Computed values

* SiH4 adsorbed on hydroxylated β-Ga2O3(010), with 5.8 terminal OH and 5.8 bridging OH per nm², coverage 0.73 per nm², intact: r²SCAN+rVV10 smallest interatomic distance between non-bonded adsorbate H and surface Ga atoms 2.42 angstrom, largest change in Si-H bond length on adsorption 0.008 angstrom